DFT results

WNaKCl$_{6}$ (P-31c, trigonal) by r²SCAN+U+rVV10 -> average electron effective mass 3.10 m_0
Na$_{2}$Zn(SeO$_{4}$)$_{2}$·2H$_{2}$O (P-1, triclinic) by r2SCAN -> C$_{24}$ 5.0 GPa, C$_{25}$ 1.2 GPa, C$_{26}$ 6.8 GPa, C$_{34}$ 9.9 GPa, C$_{35}$ -1.8 GPa, C$_{36}$ -2.4 GPa
VSn$_{2}$KCl$_{8}$ (P-1, triclinic) by r²SCAN+U+rVV10 -> V$_{zz}$(V) -6.32 ×10²¹ V/m², η$_{Q}$(V) 0.27, magnitude of the V quadrupole coupling constant 7.95 MHz, highest-frequency V NQR line 1.69 MHz
PdLa$_{4}$Si$_{3}$ (Pmm2, orthorhombic) by r2SCAN -> bulk elastic modulus 64 GPa
MoPbLi$_{2}$Cl$_{8}$ (P-1, triclinic) by HSE06 -> highest Mo on-site moment magnitude within atom-centered spheres 1.38 Bohr magnetons
Ga$_{2}$Zn$_{4}$Ba$_{3}$ (C2/m, monoclinic) by r2SCAN -> spectral extent of optical hyperbolicity 0.00 eV, ⟨ε$_{2}$^inter⟩ (800–2500 nm) 33
Zn$_{8}$Ru (I4/mmm, tetragonal) by r2SCAN -> net magnetic moment μ 0.00 Bohr magnetons per atom
Pt$_{5}$La$_{2}$Si (Imm2, orthorhombic) by r2SCAN -> real part of the dielectric function at 633 nm -4.9, imaginary part of the dielectric function at 633 nm 18